## tetragonal InAsN2 [P-4m2]
PET-OMAD-S (machine-learned potential) results
E_f: 0.46 eV atom⁻¹

## tetragonal NaAgO [I4/mmm], started as I-4m2
MACE-MPA-0 (machine-learned potential) results
relative energy E_rel (reference: I4/mmm structure): 0.00 meV/atom

## Cs2Sn2Cl3I3 [P-4m2]
GGA-PBE results
E_f: -1.23 eV atom⁻¹

## rhombohedral BiFe2AlO6 [R3]
HSE06 hybrid DFT results
calculated bandgap energy: 2.61 eV

## rhombohedral AgNi2Sb [R-3m], at 4.5 GPa
PET-OMat-S (machine-learned potential) results
volume per atom: 14.8 Å³/atom

## trigonal zinc sulfide (ZnS) [P3m1]
GLLB-SC results
orientationally averaged effective hole mass (harmonic average): 0.428 m_0
measured: ZnS (phase not stated): hole mass 0.59 m_e

## LiAgAu2Cl8 [P-1]
SevenNet-0+D3(BJ) (machine-learned potential) results
E_f: -0.71 eV atom⁻¹

## trigonal TaMoN2 [P3m1]
r2SCAN meta-GGA results
near-Fermi-level density of states (DOS, window half-width ≈ 0.2 eV): 0.313 states/eV per atom